| Crystal | Space group | Functional | Lightness (L*) | a* | CIELAB yellow-blue coordinate b* | CIELAB chroma |
|---|---|---|---|---|---|---|
| Ti4GaAlO2 | P-6m2 | DFT-r2SCAN | 79 | 0.00 | 4 | 4 |
| rhombohedral Cs$_2$Pd$_2$Au | No. 166 | r2SCAN+rVV10 | 67 | 2 | 6 | 6 |
| triclinic NiSi$_3$P$_2$ | No. 1 | DFT-r2SCAN | 75 | 0.00 | -1 | 1 |
| hexagonal DyCuPb | No. 194 | DFT-r2SCAN | 75 | 6 | 10 | 11 |